DFT results

Task: estimate the rev-vdW-DF2 result for NH3 adsorbed on Al-terminated Ni2Al3(10-11).
Answer: shortest interfacial N–Al bond, adsorbate N to surface Al 2.07 Å and nitrogen–hydrogen bond length in the adsorbate 1.03 Å